Computed values

r²SCAN with semicore states predicts that a Ga atom (bonded to 4 O at 1.84 to 1.88 Å) in amorphous InGaZnO4 (cooled at 3 K/ps) (defect-free, quenched sample 2) (remark: such values missed their lab check; a learned potential made the glass) has a ⁷¹Ga QCC (C_Q) of -14.2 MHz.